DFT results

Within r2SCAN+U, RaHf3V8O24 in P-1 is found to have a bulk modulus K of 52 GPa.
SrMgTe2 in R-3m was studied in r2SCAN, where its bulk modulus K equals 41 GPa.
GdSc15O24 in R-3 was studied in r2SCAN, where its bulk modulus K equals 180 GPa.
Within r2SCAN, LiRuO3 in R-3 is found to have a bulk modulus K of 84 GPa.
Within r2SCAN, V5Mn4Fe2 in I4/mmm is found to have a bulk modulus K of 106 GPa.
BaTaO3 in Pm-3m was studied in r2SCAN, where its bulk modulus K equals 196 GPa.
Within r2SCAN+rVV10, Cs2PtAu2 in Cmce is found to have a bulk modulus K of 41 GPa.
Hf3PbC2Bi in P2/m was studied in r2SCAN, where its bulk modulus K equals 59 GPa.